Simulation summary

| compound | space group | system | method | remark | energy of formation [eV] |
|---|---|---|---|---|---|
| TiPt4Se8Te2 | P3m1 | neutral Cu interstitial, 45-atom cell, from the pure elements | DFT-PBEsol | doubtful: it includes the strain energy of another functional's geometry | 0.47 |
| Ga2Ni2Ba | #63 | neutral vacancy on the Ba sublattice (V_Ba), 30 atoms per supercell, pure elements as reference | hybrid DFT (HSE06) | doubtful: it includes the strain energy of another functional's geometry | 3.10 |
| K2H2VOF5 | #15 | neutral vacancy on the vanadium sublattice (v_V), 44 atoms per supercell, pure elements as reference | DFT-PBEsol | doubtful: two programs disagree under PBEsol | 3.54 |
| NbGeAs | #129 | neutral Ge self-interstitial (Ge_i), 24 atoms per supercell, pure elements as reference | hybrid DFT (HSE06) | doubtful: it includes the strain energy of another functional's geometry | 5.80 |